DFT results

According to PBEsol ΔSCF on r²SCAN+rVV10 geometries, a surface Co atom (bonded to 9 Co, and to 2 C and Ru of the adsorbate; level with the adsorbate-free surface's top heavy atom) beside the adsorbed product of the step Ru(dmbd)(CO)3 → Ru(dmbd)(CO)2* + CO* (dmbd = 2,3-dimethylbutadiene) on pristine cobalt (0001) substrate (coverage 1.19 per nm²) (remark: its lab check passed, but had no case like this; the product may have lower forms; about the mean of a spin-split line) has a Co 2p3/2 BE shift from the substrate signal of -0.07 eV.
According to r²SCAN ΔSCF on r²SCAN+rVV10 geometries, a surface Co atom (bonded to 7 Si, and to Al of the adsorbate; 0.6 Å below the adsorbate-free surface's top heavy atom; one of 3 alike) beside reacted AlEt3 (split into C2H5Al (on Co and Si) and 2 × C2H5 (on Si)) on bare CoSi2(111), ending in a Si-Co-Si trilayer (coverage 0.91 per nm²) (remark: its lab check passed, but had no case like this; other products may be lower) has a Co 2p3/2 BE shift from the substrate signal of -0.32 eV, an initial-state Co 2p3/2 chemical shift referenced to the substrate signal of -0.19 eV and a final-state relaxation term in BE(Co 2p3/2) − BE(substrate Co 2p3/2) of -0.13 eV.
According to r²SCAN ΔSCF on r²SCAN+rVV10 geometries, a Co atom (bonded to 5 C and Co) of intact adsorbed dicobalt hexacarbonyl tert-butylacetylene on p(2×2)-O/Ir(111) (0.25 ML, fcc hollow) (coverage 0.98 per nm²) (remark: not checked against measurements; at best metastable, as a reacted form is lower; less sure for a transition metal in a compound) has a core-level Co 2p3/2 binding-energy shift (relative to Co bonded to 5 C and Co in gaseous CCTBA, after adding the adsorbate-free surface's work function) of -1.14 eV, an initial-state part of the Co 2p3/2 shift (relative to Co bonded to 5 C and Co in gaseous CCTBA, after adding the adsorbate-free surface's work function) of 0.98 eV and a final-state (screening) part of the Co 2p3/2 shift (relative to Co bonded to 5 C and Co in gaseous CCTBA, after adding the adsorbate-free surface's work function) of -2.12 eV.